According to PBEsol, β-silicon nitride (P6₃/m) (initial structure: P63) has a structural energy difference relative to the P63/m form of 0.00 meV atom⁻¹.